Simulation summary

According to optB88-vdW, AlPdLa (space group #187) (using the LaPdGa cell parameters) has a calculated energy band gap of 0.00 eV.

In the lab, unstrained GaN (zincblende, F-43m) shows a band gap of 3.3 eV (low temperature). According to PBEsol, zinc-blende GaN ((110) plane strained biaxially by -3%) has a calculated energy band gap of 1.82 eV.

At the HSE06 level, Pt3NiLa4Si4 (space group #5) (P = 0.5 GPa) shows a calculated energy band gap of 0.00 eV.

According to HSE06, InIr2Ta (space group #225) has a calculated energy band gap of 0.00 eV.